Simulation summary

| crystal | space group | system | functional | largest atomic spin magnetic moment [Bohr magnetons] |
|---|---|---|---|---|
| TiV2NbO8 | C2/m, no. 12 | +1% isotropic strain within the (010) plane | HSE06 | 1.213 |